Simulation summary

PBE run on AlCuNi (I4mm, no. 107) finished: density = 6.779 g/cm³, mean distance to the nearest neighbour = 2.484 Å, lattice constant a = 2.948 Å, lattice constant c = 8.412 Å, mean distance from Ni to its 14 nearest neighbours = 2.674 Å
PBE run on PtPdGeSi (Pm, no. 6), m/n superlattice, m = 1, n = 1 finished: density = 10.45 g/cm³, mean distance to the nearest neighbour = 2.467 Å, lattice constant a = 5.715 Å, lattice constant b = 3.634 Å, lattice constant c = 6.155 Å, β of the conventional cell = 90.12 °
r2SCAN run on AlBSb2 (P-4m2, no. 115) finished: volume = 23.7 Å³ per atom
r2SCAN run on RuCoO3 (R3c, no. 161) (remark: not the ground state) finished: magnetic moment = 1.00 μB per atom